Calculated properties

Br2 O2 W1 in Fmm2 / HSE06 hybrid DFT / theoretical band gap: 2.08 eV
Al2 Hg1 O4 in Fd$\bar{3}$m / r2SCAN meta-GGA / density-of-states mass of the electrons: 0.26 mₑ / electron mass in the lightest direction: 0.27 mₑ / electron mass in the heaviest direction: 0.27 mₑ / electrons' distance to the next band at their edge: 3.00 eV / density-of-states mass of the holes: 5.46 mₑ / hole mass in the lightest direction: 1.16 mₑ